MgHgO$_{2}$ (Pmmn, No. 59), same cell size and shape as MgCdO$_{2}$ by BEEF-vdW -> mean density of states in a window of roughly ±0.2 eV centred on E$_{F}$ 0.080 states/eV per atom
Cu$_{4}$In$_{2}$Sn (R$\bar{3}$m, No. 166) by PBEsol -> mean density of states in a window of roughly ±0.2 eV centred on E$_{F}$ 0.328 states/eV per atom
dizirconium silicide (I4/mcm, No. 140) by LDA -> mean density of states in a window of roughly ±0.2 eV centred on E$_{F}$ 0.548 states/eV per atom
TaV$_{7}$ (I4/mmm, No. 139), [001], [100] shear strain component = +3% by r2SCAN -> mean density of states in a window of roughly ±0.2 eV centred on E$_{F}$ 1.677 states/eV per atom, E(ε) − E(0) 0.408 meV atom⁻¹, τ$_{shear}$ 0.395 GPa
PtCu3 (Pm-3m), +2% biaxial strain in the (110) plane by HSE06 -> mean density of states in a window of roughly ±0.2 eV centred on E$_{F}$ 0.240 states/eV per atom, E(ε) − E(0) 8.486 meV atom⁻¹, mean in-plane stress σ$_{∥}$ (positive = tensile) 5.221 GPa
Ru$_{4}$Pt (Immm, No. 71) by vdW-DF-cx -> mean density of states in a window of roughly ±0.2 eV centred on E$_{F}$ 0.867 states/eV per atom
SrMnZnP (P4/nmm) by PBEsol -> mean density of states in a window of roughly ±0.2 eV centred on E$_{F}$ 0.547 states/eV per atom, degree of spin polarisation around E$_{F}$ -11.90 %, highest spin moment of any atom 1.444 μ_B
1T-palladium diselenide, initially C2/m by rVV10 -> mean density of states in a window of roughly ±0.2 eV centred on E$_{F}$ 0.439 states/eV per atom, average Fermi velocity 5.300 10⁵ m/s, ΔE relative to Pnnm -28.44 meV atom⁻¹